Computed values

RPBE run on coherently strained Ru film on bare cubic TaN(100) (remark: the same calculation in r2SCAN+rVV10 missed its lab check on wetting; depends on the slab's thickness, as the crystal is unstable; includes a change of the substrate itself; a soft, vacancy-free slab, unlike the real crystal; the slab's layers can slide, which moves energies by 0.2 eV) finished: energy per atom to add monolayer 1 from the unstrained bulk metal (negative if it wets) = 0.77 eV, change in surface energy from the first monolayer, against the bulk metal = 1.28 J/m², binding energy per atom of the first monolayer against free atoms (positive if bound) = 5.20 eV
PBEsol run on epitaxial Zr strained to the in-plane lattice of W(100) (remark: the same calculation in r2SCAN+rVV10 missed its lab check on wetting) finished: energy per atom to add monolayer 1 from the unstrained bulk metal (negative if it wets) = -1.66 eV, energy per atom to add monolayer 2 from the unstrained bulk metal = 0.17 eV, energy per atom to add monolayer 3 from the unstrained bulk metal = 0.00 eV, change in surface energy from the first monolayer, against the bulk metal = -2.68 J/m², binding energy per atom of the first monolayer against free atoms (positive if bound) = 8.45 eV, energy per atom to bury the first monolayer under the substrate's top layer = 2.30 eV
rev-vdW-DF2 run on pseudomorphic Os on Nb(100) (remark: the same calculation in r2SCAN+rVV10 missed its lab check on wetting) finished: energy per atom to add monolayer 1 from the unstrained bulk metal (negative if it wets) = -0.07 eV, energy per atom to add monolayer 2 from the unstrained bulk metal = 1.02 eV, energy per atom to add monolayer 3 from the unstrained bulk metal = 0.94 eV, change in surface energy from the first monolayer, against the bulk metal = -0.11 J/m², binding energy per atom of the first monolayer against free atoms (positive if bound) = 8.79 eV, energy per atom to bury the first monolayer under the substrate's top layer = -0.14 eV
PBEsol run on epitaxial Zn strained to the in-plane lattice of Al(110) (remark: the same calculation in r2SCAN+rVV10 missed its lab check on wetting) finished: energy per atom to add monolayer 1 from the unstrained bulk metal (negative if it wets) = -0.11 eV, energy per atom to add monolayer 2 from the unstrained bulk metal = 0.11 eV, change in surface energy from the first monolayer, against the bulk metal = -0.16 J/m², binding energy per atom of the first monolayer against free atoms (positive if bound) = 1.69 eV, energy per atom to bury the first monolayer under the substrate's top layer = 0.16 eV
PBEsol run on epitaxial Co strained to the in-plane lattice of Mo(110) (remark: the same calculation in r2SCAN+rVV10 missed its lab check on wetting) finished: energy per atom to add monolayer 1 from the unstrained bulk metal (negative if it wets) = 0.13 eV, energy per atom to add monolayer 2 from the unstrained bulk metal = 0.34 eV, energy per atom to add monolayer 3 from the unstrained bulk metal = 0.38 eV, change in surface energy from the first monolayer, against the bulk metal = 0.30 J/m², binding energy per atom of the first monolayer against free atoms (positive if bound) = 5.69 eV
rev-vdW-DF2 run on pseudomorphic W on Ti(0001) (remark: the same calculation in r2SCAN+rVV10 missed its lab check on wetting; the slab's magnetism may be an artefact) finished: energy per atom to add monolayer 1 from the unstrained bulk metal (negative if it wets) = 0.64 eV, energy per atom to add monolayer 2 from the unstrained bulk metal = 0.31 eV, energy per atom to add monolayer 3 from the unstrained bulk metal = 0.37 eV, change in surface energy from the first monolayer, against the bulk metal = 1.40 J/m², binding energy per atom of the first monolayer against free atoms (positive if bound) = 8.09 eV, energy per atom to bury the first monolayer under the substrate's top layer = -0.44 eV
PBEsol run on epitaxial Ir strained to the in-plane lattice of Rh(111) (remark: the same calculation in r2SCAN+rVV10 missed its lab check on wetting) finished: energy per atom to add monolayer 1 from the unstrained bulk metal (negative if it wets) = 0.04 eV, energy per atom to add monolayer 2 from the unstrained bulk metal = 0.02 eV, energy per atom to add monolayer 3 from the unstrained bulk metal = 0.00 eV, change in surface energy from the first monolayer, against the bulk metal = 0.09 J/m², binding energy per atom of the first monolayer against free atoms (positive if bound) = 8.34 eV, energy per atom to bury the first monolayer under the substrate's top layer = -0.07 eV
RPBE run on pseudomorphic Hf/TiN(111) with a clean, Ti-terminated substrate (remark: the same calculation in r2SCAN+rVV10 missed its lab check on wetting; the slab's magnetism may be an artefact) finished: energy per atom to add monolayer 1 from the unstrained bulk metal (negative if it wets) = 0.00 eV, energy per atom to add monolayer 2 from the unstrained bulk metal = 0.22 eV, energy per atom to add monolayer 3 from the unstrained bulk metal = 0.22 eV, change in surface energy from the first monolayer, against the bulk metal = 0.00 J/m², binding energy per atom of the first monolayer against free atoms (positive if bound) = 5.89 eV